First-principles data

PET-OMAD-S (machine-learned potential) run on cubic niobium nitride finished: energy relative to the WC type structure = 167.6 meV/atom